DFT results

According to ωB97M-V//ωB97X-D3(BJ), the gas-phase dissociative electron attachment e⁻ + MnI(CO)5 → Mn(CO)5 + I⁻ (remark: not checked against measurements) has a reaction threshold energy from thermochemistry at 0 K of -0.55 eV. According to r2SCAN, O at the Σ9 (221)[1-10] symmetric tilt grain boundary in fcc Ir (most stable site, one solute atom per 0.89 nm²) has a minimum O-Ir distance from the solute of 2.02 Å, a Bader charge of the O solute of -0.82 e and a Voronoi volume of the O solute of 14.9 Å³.